DFT results

Task: estimate the HSE06 on r2SCAN geometries result for an O atom (bonded to 1 In, 2 Ga and 1 Zn at 1.92 to 2.23 Å) in a-InGaZnO4 (cooling rate 270 K/ps) (defect-free, melt-quenched sample 1) (remark: such values missed their lab check; a learned potential made the glass).
Answer: quadrupole coupling C_Q of ¹⁷O -2.55 MHz